Calculated properties

Calculations on Ir<sub>5</sub>Sn<sub>7</sub> (space group #107) with r2SCAN yield an a-axis resistivity at 300 K of 55 micro-ohm cm and a resistivity ρ<sub>c</sub> at T = 300 K of 95 micro-ohm cm.

Calculations on TaMoN (space group #129) with r2SCAN (remark: Its bands change steeply within kT of the Fermi level, as in a semimetal, so the values depend strongly on where the functional puts the bands' edges) yield an a-axis resistivity at 300 K of 8.8 micro-ohm cm and a resistivity ρ<sub>c</sub> at T = 300 K of 65 micro-ohm cm.

With r2SCAN, we obtain for Li<sub>2</sub>Nd<sub>2</sub>Si<sub>3</sub> (space group #63) an a-axis resistivity at 300 K of 47 micro-ohm cm, a resistivity ρ<sub>b</sub> at T = 300 K of 89 micro-ohm cm and a resistivity ρ<sub>c</sub> at T = 300 K of 47 micro-ohm cm.

With PBEsol + SOC, we obtain for TaN (space group P-62m) an a-axis resistivity at 300 K of 12 micro-ohm cm and a resistivity ρ<sub>c</sub> at T = 300 K of 12 micro-ohm cm. In the lab, it shows a resistivity of 128 μΩ cm (ε).

Calculations on Zr<sub>2</sub>GaGe<sub>3</sub> (space group #38) with r2SCAN yield an a-axis resistivity at 300 K of 27 micro-ohm cm, a resistivity ρ<sub>b</sub> at T = 300 K of 13 micro-ohm cm and a resistivity ρ<sub>c</sub> at T = 300 K of 38 micro-ohm cm.

With r2SCAN, we obtain for La<sub>2</sub>Rh<sub>5</sub>B<sub>4</sub> (space group #69) an a-axis resistivity at 300 K of 62 micro-ohm cm, a resistivity ρ<sub>b</sub> at T = 300 K of 26 micro-ohm cm and a resistivity ρ<sub>c</sub> at T = 300 K of 100 micro-ohm cm.

With r2SCAN, we obtain for BaPd<sub>2</sub>As<sub>2</sub> (space group #123) an a-axis resistivity at 300 K of 23 micro-ohm cm and a resistivity ρ<sub>c</sub> at T = 300 K of 48 micro-ohm cm.

Calculations on LaSbTe (space group #129) with PBEsol + SOC yield an a-axis resistivity at 300 K of 29 micro-ohm cm and a resistivity ρ<sub>c</sub> at T = 300 K of 73 micro-ohm cm.

Calculations on Zr<sub>2</sub>InC MAX phase with r2SCAN yield an a-axis resistivity at 300 K of 11 micro-ohm cm and a resistivity ρ<sub>c</sub> at T = 300 K of 63 micro-ohm cm.

With PBEsol + SOC, we obtain for LiCaPb (space group P-6m2) an a-axis resistivity at 300 K of 69 micro-ohm cm and a resistivity ρ<sub>c</sub> at T = 300 K of 94 micro-ohm cm.

Calculations on Nd<sub>2</sub>RhSi<sub>3</sub> (space group #191) with r2SCAN yield an a-axis resistivity at 300 K of 45 micro-ohm cm and a resistivity ρ<sub>c</sub> at T = 300 K of 53 micro-ohm cm.

With r2SCAN, we obtain for SrRuB (space group #129) an a-axis resistivity at 300 K of 13 micro-ohm cm and a resistivity ρ<sub>c</sub> at T = 300 K of 160 micro-ohm cm.